Computed values

At the PET-OMat-S (machine-learned potential) level, manganese tin oxide (MnSnO4) in Cmmm, No. 65 shows a wavenumber of the lowest-lying optical phonon at the Brillouin zone centre (negative if imaginary) of 77.14 cm⁻¹.